Computed values

DFT-PBEsol run on tetragonal SnPb₂CdS₄ [No. 123] (remark: doubtful: the cell and its end members may not have kept one structure) finished: excess enthalpy over a mechanical mixture of Pm3̄m Sn₃CdS₄ and Pm3̄m Pb₃CdS₄ = 3.455 meV/atom